{"compound": "dried amorphous SiO2, with strained, exposed Si and 1.4 free OH per nm²", "system": "reaction [C6H5N]H* + HfCl4 → [C6H5N]HfCl3* + HCl at a full inhibitor layer of aniline (bound by aniline → C6H6N* + H*; 1.4 per nm²), less one molecule per cell,, 1.45 nm² cell", "method": "optB88-vdW//r2SCAN+rVV10", "remark": "not checked against measurements; an unconfirmed saddle; one patch of a glass that a learned potential made; the slab has a lower form", "transition-state energy relative to the separated reactants [eV]": 0.34, "transition-state energy relative to the adsorbed state [eV]": 1.70}